[r2SCAN with HSE06 band edges] Cu2O3 (Fdd2), O vacancy, site 16b at 0.02 0.33 0.12 (remark: further charges may be stable): number of unpaired spins in charge state +2 = 0.00, number of unpaired spins in charge state +1 = 1, number of unpaired spins in charge state 0 = 0.00
[r2SCAN] BaSn2O3 (C2/c), (010) surface, ending in 2 Sn over 2 O: Sn surface-atom displacement along the outward normal, referenced to the slab center = 0.21 Å
[HSE06] ZnSnSb1.25As0.75 (I-42d), random alloy: E_g to the CB edge at the BZ-boundary k-point (0.5, 0.5, 0) = 0.90 eV
[r2SCAN] LiPrO2 (P21/c), (001) surface, ending in O over LiPrO (remark: 4f levels left out): E − E_VBM of occupied surface states = 0.35 eV, half the trace of the surface stress tensor (tensile positive) = -0.3 N/m
[r2SCAN] Ba2La2Co4O11 (Pmmm), (011) surface, ending in half a plane of O over O: half the trace of the surface stress tensor (tensile positive) = 0.7 N/m
[HSE06] Rh2O3(II)-type gallium(III) oxide, O_i: transition level ε(2+/0) measured from the VBM = 1.21 eV, transition level ε(2+/0) measured down from the CBM = 3.09 eV, transition level ε(0/2-) measured from the VBM = 3.44 eV, transition level ε(0/2-) measured down from the CBM = 0.86 eV
[r2SCAN with HSE06 band edges] Ba2BiSbO6 (C2/m), N on O's site, site 8j at 0.03 0.27 0.3: number of unpaired spins in charge state +1 = 0.00, number of unpaired spins in charge state 0 = 1, number of unpaired spins in charge state -1 = 0.00
[PBE0] beta-silicon nitride (P63/m), C_Si-Mg_Si: metastable transition level ε(2-/3-) measured from the VBM = 5.39 eV